We ran ωB97M-V//ωB97X-D3(BJ) on gaseous Zn(OEt)⁺ (cation of: ethoxozinc) (remark: the ion is at best metastable) and found that its multiplicity of the electronic ground state is 1.